Simulation summary

r2SCAN on HSE06 geometries run on zinc blende AsGa [F4̄3m], vacancy–N defect pair (v(As)–N(As)), charge 0, spin 1/2, about C1 symmetry, nucleus: Ga with 4 As at 2.45 to 2.46 Å, 4.09 Å from the atom with the most spin (remark: this charge is never the stable one) finished: Voronoi spin population of the atom = 0.022 electrons
DD-PBE0 on HSE06 geometries run on diamond cubic Si, Zn–As defect pair (Zn(Si)–As(Si)), charge +1, spin 1, about C3v symmetry, nucleus: Si with 4 Si at 2.33 to 2.36 Å, 3.86 Å from the atom with the most spin, mean of 3 alike (remark: the ground state is unsure; probably depends on the cell's size) finished: Voronoi spin population of the atom = 0.013 electrons
DD-PBE0 on HSE06 geometries run on monoclinic HfO₂ [P2₁/c], N–N defect pair (N(O)–N(O)), charge +1, spin 1/2, on the O site with 3 Hf at a mean 2.08 Å and the O site with 3 Hf at a mean 2.08 Å, about C1 symmetry, nucleus: Hf with 6 O at 2.06 to 2.27 Å and 1 N at 2.20 Å, 3.01 Å from the atom with the most spin finished: Voronoi spin population of the atom = 0.031 electrons
HSE run on 4H-CSi, O–vacancy defect pair (Oᵢ–v(Si)), 4H polytype, charge +1, spin 1/2, on the hexagonal site of Si, about Cs symmetry, nucleus: Si with 4 C at 1.87 to 1.90 Å, 4.57 Å from the atom with the most spin, mean of 2 alike (remark: a lower, rearranged state exists) finished: Voronoi spin population of the atom = 0.007 electrons, atomic s spin population ρs (PAW sphere) = 0.001 electrons, p contribution to the site's PAW-sphere spin magnetisation = 0.003 electrons, integrated d spin density inside the atomic PAW sphere = 0.001 electrons